{"compound": "stannite Cu2HgGeS4", "space_group": "I-42m", "system": "electrons", "method": "HSE06 + SOC", "Seebeck coefficient α for a doping density of 1e+18/cm³ at 600 K [uV/K]": -348, "Seebeck coefficient α for a doping density of 1e+19/cm³ at 600 K [uV/K]": -167, "Seebeck coefficient α for a doping density of 1e+20/cm³ at 600 K [uV/K]": -61}
{"compound": "SnMnMg2O6", "space_group": "R3, #146", "system": "for T = 300 K", "method": "r2SCAN+U", "frequency at which the normalised accumulated lattice thermal conductivity reaches 50% [cm-1]": 83, "frequency at which the normalised accumulated lattice thermal conductivity reaches 90% [cm-1]": 198}
{"compound": "Mn2Fe(CN)6", "space_group": "P-31m", "method": "r2SCAN and HSE06", "ε_inf": 3.55, "ε_ionic": 3.20, "refractive index": 1.88, "optical anisotropy Δn": 0.148, "reflectivity below the band gap": 0.094, "α_e [Å³ per formula unit]": 21.8}
{"compound": "Nd2O2CN2", "space_group": "P-3m1, #164", "system": "electron transport", "method": "DFT-HSE06", "Seebeck coefficient α for a doping density of 1e+18/cm³ at 300 K [uV/K]": -494, "Seebeck coefficient α for a doping density of 1e+19/cm³ at 300 K [uV/K]": -301, "Seebeck coefficient α for a doping density of 1e+20/cm³ at 300 K [uV/K]": -155, "Seebeck coefficient α for a doping density of 1e+21/cm³ at 300 K [uV/K]": -71}
{"compound": "liberite (BeLi2SiO4)", "system": "for T = 300 K", "method": "DFT-r2SCAN", "50% thermal conductivity accumulation frequency at 100 nm grain size [cm-1]": 149, "90% thermal conductivity accumulation frequency at 100 nm grain size [cm-1]": 292}
{"compound": "CaSb2Te4", "space_group": "R-3m, #166", "method": "r2SCAN+rVV10", "rms displacement of Ca along c at 298 K [Å]": 0.114, "u_rms,⊥c(Ca, 298 K) [Å]": 0.105, "rms displacement of Sb along c at 298 K [Å]": 0.136, "u_rms,⊥c(Sb, 298 K) [Å]": 0.112, "rms displacement of Te along c at 298 K [Å]": 0.115, "u_rms,⊥c(Te, 298 K) [Å]": 0.102}
{"compound": "ZrCaTeO6", "space_group": "P-31c, #163", "method": "DFT-r2SCAN", "ε_inf": 3.56, "ε_ionic": 8.55, "refractive index": 1.89, "optical anisotropy Δn": 0.247, "reflectivity below the band gap": 0.094, "α_e [Å³ per formula unit]": 13.5}
{"compound": "YScCr2O8", "space_group": "F222", "method": "r2SCAN+U", "remark": "without LO-TO splitting", "highest-frequency Γ mode without LO–TO splitting [cm-1]": 908}
{"compound": "SnTb2S5", "space_group": "Pbam, #55", "system": "electron transport", "method": "DFT-HSE06", "peak relaxation-time-normalized power factor at 300 K [×10¹⁰ W/(m K² s)]": 3.0, "peak relaxation-time-normalized power factor at 600 K [×10¹⁰ W/(m K² s)]": 11, "peak relaxation-time-normalized power factor at 900 K [×10¹⁰ W/(m K² s)]": 22}
{"compound": "arsenopyrite-type RuAsS", "system": "for T = 600 K", "method": "DFT-r2SCAN", "single-grain lattice thermal conductivity κ_l (a axis, 100 nm grain) [W/m-K]": 9.4, "b-axis lattice thermal conductivity of a single 100 nm grain [W/m-K]": 8.5, "lattice contribution to the thermal conductivity along c within one grain of size 100 nm [W/m-K]": 9.7}
{"compound": "CrFeMgO4", "space_group": "P4122, #91", "system": "for T = 600 K", "method": "r2SCAN+U", "lattice thermal conductivity κ_L in the a direction [W/m-K]": 14, "κ_L,b [W/m-K]": 14, "c-axis lattice thermal conductivity [W/m-K]": 15}
{"compound": "NiK2F6", "space_group": "Fm-3m, #225", "method": "r2SCAN+U", "E_above_hull [meV/atom]": 0.0, "density [g/cc]": 3.21}
{"compound": "ZrSrSe3", "space_group": "Pnma, #62", "method": "r2SCAN and r2SCAN+rVV10", "ε_inf": 8.38, "ε_ionic": 18.0, "refractive index": 2.90, "optical anisotropy Δn": 0.361, "reflectivity below the band gap": 0.237, "α_e [Å³ per formula unit]": 21.9}
{"compound": "In2HgCu2S5", "space_group": "Cm, #8", "system": "hole transport", "method": "r2SCAN + SOC", "remark": "The undoped crystal's own electrons and holes change the coefficient by 10 μV/K or more up to 10¹⁹ per cm³ at 300 K, up to 10²⁰ at 600 K and up to 10²⁰ at 900 K, and the second set's often at heavier doping and lower temperature too. Those values, of which some even have their sign reversed, hang on the gap, and on giving electrons and holes the same relaxation time. r2SCAN usually makes a gap too narrow. HSE06 gives these bands a gap of 0.75 eV", "largest ratio of power factor to scattering time at 600 K with a thermopower of at least 100 μV/K in magnitude [×10¹⁰ W/(m K² s)]": 11}
{"compound": "Ag2YSbS4", "space_group": "P2/m, #10", "system": "hole transport", "method": "r2SCAN + SOC", "remark": "The undoped crystal's own electrons and holes change the coefficient by 10 μV/K or more up to 10¹⁸ per cm³ at 600 K and up to 10¹⁹ at 900 K, and the second set's often at heavier doping and lower temperature too. Those values hang on the gap, and on giving electrons and holes the same relaxation time. r2SCAN usually makes a gap too narrow. HSE06 gives these bands a gap of 0.79 eV", "Seebeck coefficient α for a doping density of 1e+18/cm³ at 300 K [uV/K]": 379, "Seebeck coefficient α for a doping density of 1e+19/cm³ at 300 K [uV/K]": 198, "Seebeck coefficient α for a doping density of 1e+20/cm³ at 300 K [uV/K]": 115, "Seebeck coefficient α for a doping density of 1e+21/cm³ at 300 K [uV/K]": 46}
{"compound": "marokite (Mn2CaO4)", "method": "r2SCAN+U", "E_above_hull [meV/atom]": 0.0, "density [g/cc]": 4.64, "experimental value": "density 4.63 g/cm³ (marokite, single crystal, X-ray density)"}